First-principles data

r2SCAN with HSE06 band edges gives a vacant zinc site (Va_Zn) in CuZn2AlSe4 [I-42m] (in the growth limit that most favours this defect) (remark: further charges may be stable) an energy of defect formation with the Fermi level at the gap centre of 0.50 eV.
r2SCAN with HSE06 band edges gives P vacancy in pyrite-type PtP2 [Pa-3] a (+/0) charge transition level above the VBM of 0.55 eV, a (+/0) charge transition level below the CBM of 1.13 eV, a (0/−) charge transition level above the VBM of 0.89 eV, a (0/−) charge transition level below the CBM of 0.79 eV, a (−/2−) charge transition level above the VBM of 1.19 eV and a (−/2−) charge transition level below the CBM of 0.50 eV.
DFT (r2SCAN) predicts that the aluminum vanadate (010) surface [P-1] (outermost layer O, subsurface AlVO (out of Al2VO2), O and O, from the bulk band edges) has an E_vac − E_CBM of 4.40 eV.
r2SCAN+rVV10 with HSE06 band edges predicts that a vacant selenium site (Va_Se) in WMoTe2Se2 [P-6m2] (in the growth limit that most favours this defect) (remark: further charges may be stable) has a formation energy in the 0 charge state with the Fermi level at the valence band maximum of 2.85 eV, a formation energy in the -1 charge state with the Fermi level at the valence band maximum of 3.70 eV and a formation energy in the -2 charge state with the Fermi level at the valence band maximum of 5.35 eV.